Q: What does r2SCAN give for B at the Ir(111)/N-terminated wurtzite AlN(0001̄) coincidence interface (solute at the most open of the Ir sites, 0.77 nm² of interface per solute, matching 4:3 surface unit cells, rotated 30°, AlN at 1% and 1% strain) (remark: not checked against measurements; an idealized interface, with no sites tried inside the AlN; the solute relaxes over 1 Å off that site)?
A: The segregation energy relative to an interstitial site in bulk Ir (negative = favorable segregation) is -1.25 eV.